Calculated properties

According to PET-OMAD-S (machine-learned potential), a (110)-oriented CaPtAl$_4$ surface (space group Cmcm) (film thickness 12.1 Å) has a surface energy of 1.21 J m⁻².
According to DFT-HSE06, a (110)-oriented AgCu$_9$ surface (space group P4/mmm) (film thickness 3.7 Å) (remark: doubtful: it includes the strain energy of another functional's geometry) has a surface energy of 1.29 J m⁻².
At the r2SCAN+rVV10 level, a (11$\bar{2}$0)-oriented Pt$_2$PdNi$_4$ surface (space group R3m) (film thickness 5.3 Å) (remark: doubtful: it includes the strain energy of another functional's geometry) shows a surface energy of 2.40 J m⁻².
At the r2SCAN+SOC level, a (110)-oriented Hf$_2$InB$_2$ surface (space group Cmmm) (film thickness 6.1 Å) shows a surface energy of 2.31 J m⁻².
According to r2SCAN+SOC, a (100)-oriented ordered Ge$_{0.5}$Si$_{0.5}$C surface (space group Ama2) (film thickness 7.9 Å) (remark: doubtful: it includes the strain energy of another functional's geometry) has a surface energy of 0.21 J m⁻².
According to PET-OMat-S (machine-learned potential), a (0001)-oriented Ru$_4$Rh$_3$ surface (space group P6$_3$/m) (film thickness 10.7 Å) has a surface energy of 2.39 J m⁻².
At the DFT-HSE06 level, a (11$\bar{2}$0)-oriented NbAu$_2$ surface (space group P6/mmm) (film thickness 11.6 Å) (remark: doubtful: it includes the strain energy of another functional's geometry) shows a surface energy of 1.98 J m⁻².
According to r2SCAN+rVV10, a (100)-oriented VPd$_2$NiGe$_2$ surface (space group P2$_1$/m) (film thickness 6.2 Å) (remark: doubtful: it includes the strain energy of another functional's geometry) has a surface energy of 1.27 J m⁻².
According to DFT-PBEsol, the (100) surface of Ga4P3Sb (space group I-42m) (5.6 Å film) (remark: doubtful: the cells may differ in a second way, such as a distortion that only some of them made, so their differences needn't come from the stated change) has a surface energy of 0.88 J m⁻².
According to DFT-r2SCAN, the (110) surface of PdNi3 (space group P4/mmm) (5.5 Å film) (remark: doubtful: it includes the strain energy of another functional's geometry) has a surface energy of 2.10 J m⁻².
According to DFT-r2SCAN, the (010) surface of Hf2N2Se (space group Immm) (12.3 Å film) has a surface energy of 1.05 J m⁻².
According to LDA+SOC, the (001) surface of VMo (space group Fd-3m) (10.6 Å film) (remark: doubtful: it includes the strain energy of another functional's geometry) has a surface energy of 3.70 J m⁻².
At the DFT-r2SCAN level, a (010)-oriented ordered Ga$_{0.5}$Al$_{0.5}$P$_{0.5}$Sb$_{0.5}$ surface (space group Cm) (film thickness 6.1 Å) shows a surface energy of 0.64 J m⁻².
According to r2SCAN+SOC, a (001)-oriented Ta$_3$Au$_2$ surface (space group I4/mmm) (film thickness 15.2 Å) has a surface energy of 1.88 J m⁻².
According to WC, a (0001)-oriented Ru$_3$Co surface (space group P6$_3$/mmc) (film thickness 8.3 Å) (remark: doubtful: it includes the strain energy of another functional's geometry) has a surface energy of 2.86 J m⁻².
At the DFT-PBEsol level, a (110)-oriented IrPtGe$_4$ surface (space group I4$_1$/amd) (film thickness 8.4 Å) shows a surface energy of 1.12 J m⁻².
According to EAM (force field), a (110)-oriented ZrW$_4$Mo$_5$ surface (space group P4/mmm) (film thickness 6.7 Å) has a surface energy of 2.36 J m⁻².
At the HISS level, a (110)-oriented TiRhCoZn surface (space group F$\bar{4}$3m) (film thickness 4.2 Å) (remark: doubtful: it includes the strain energy of another functional's geometry) shows a surface energy of 2.43 J m⁻².
According to DFT-PBEsol, the (10-11) surface of V2Pd2C (space group R-3m) (9.8 Å film) has a surface energy of 2.16 J m⁻².
According to DFT-HSE06, a (11$\bar{2}$0)-oriented MoRhCo$_2$ surface (space group P3m1) (film thickness 8.0 Å) (remark: doubtful: it includes the strain energy of another functional's geometry) has a surface energy of 2.29 J m⁻².
At the DFT-r2SCAN level, a (100)-oriented GaTaO$_4$ surface (space group I4$_1$md) (film thickness 9.8 Å) shows a surface energy of 1.18 J m⁻².
At the r2SCAN+rVV10 level, a (11$\bar{2}$0)-oriented La$_2$RhAs$_2$ surface (space group P6$_3$/mmc) (film thickness 6.4 Å) shows a surface energy of 1.41 J m⁻².
At the MS0 level, the (010) surface of Cs2TlSb (space group P21/m) (7.1 Å film) (remark: doubtful: it includes the strain energy of another functional's geometry) shows a surface energy of 0.21 J m⁻².
According to SOGGA, the (100) surface plane of RhMnBaP2 (space group #119) (5.9 Å slab) (remark: doubtful: it includes the strain energy of another functional's geometry) has a surface energy of 1.52 J m⁻².
According to TM, a (001)-oriented K$_2$NbCl$_2$Br$_4$ surface (space group C2/m) (film thickness 11.8 Å) (remark: doubtful: it includes the strain energy of another functional's geometry) has a surface energy of 0.11 J m⁻².
According to DFT-HSE06, a (001)-oriented Ti$_2$Pt$_3$ surface (space group Cmcm) (film thickness 6.9 Å) (remark: doubtful: it includes the strain energy of another functional's geometry) has a surface energy of 1.70 J m⁻².
At the MS1 level, a (010)-oriented orthorhombic Ti$_3$Sn surface (film thickness 15.6 Å) (remark: doubtful: it includes the strain energy of another functional's geometry) shows a surface energy of 1.73 J m⁻².
At the DFT-PBEsol level, a (010)-oriented InBiTe surface (space group Pnma) (film thickness 4.4 Å) shows a surface energy of 0.32 J m⁻².
According to DFT-r2SCAN, a (11$\bar{2}$0)-oriented Rb$_2$K$_2$CdP$_2$ surface (space group R$\bar{3}$m) (film thickness 8.7 Å) has a surface energy of 0.30 J m⁻².
According to HISS, a (100)-oriented BaPd$_2$SnSb surface (space group P4/nmm) (film thickness 4.7 Å) (remark: doubtful: it includes the strain energy of another functional's geometry) has a surface energy of 0.72 J m⁻².
According to HISS, a (110)-oriented RuFeP$_4$ surface (space group P2/m) (film thickness 7.3 Å) (remark: doubtful: it includes the strain energy of another functional's geometry) has a surface energy of 2.04 J m⁻².
At the MACE-MPA-0 (machine-learned potential) level, a (11$\bar{2}$0)-oriented BaThSb$_2$ surface (space group R$\bar{3}$m) (film thickness 4.6 Å) shows a surface energy of 0.64 J m⁻².